Calculated properties

According to AFQMC, cubic perovskite cesium magnesium fluoride (started as I4/mcm) has a volume of 15 Å³/atom.

According to DFT-PBEsol, tetragonal SnNb₇ in I4/mmm has a volume of 18 Å³/atom.

According to MACE-MPA-0 (machine-learned potential), NbPt5Zn2 in I4/mmm has a volume of 15 Å³/atom.

According to DFT-PBEsol, tetragonal Al₄BP₅ in I4̄m2 has a volume of 19 Å³/atom.

At the DFT-r2SCAN level, triclinic Sn₂AuPdNi₈ in P1̄ (at 5 GPa) shows a volume of 13 Å³/atom.

According to PET-OMat-S (machine-learned potential), Mn3Pt7 in C2/m (-2% uniaxial strain along [010]) has a volume of 15 Å³/atom.

According to WC, tetragonal Pt₂MnHf in P4/mmm has a volume of 15 Å³/atom.

According to DFT-PBEsol, orthorhombic Li₂PbO₃ (lithium metaplumbate) in Cmc2₁ has a volume of 12 Å³/atom.